Simulation summary

Q: What does r²SCAN+U+rVV10 give for monoclinic Al2Br8V (C2/m, No. 12)?
A: The hole eff. mass (b direction) is 26 m0.